Simulation summary

## 3C-SiC (F-43m) with Mg on 6.25% of the Si sites (3.0×10²¹ cm⁻³), periodic array of neutral dopants, at the undoped r2SCAN lattice, site symmetry -43m
r2SCAN results
remark: not checked against measurements
mean bond distance between the magnesium atom and its first neighbours: 2.095 Å
distance of Mg from the ideal lattice position: 0.00 Å
total magnetic moment per dopant: 2 μB
avg. NN bond length of the replaced host atom (undoped): 1.887 Å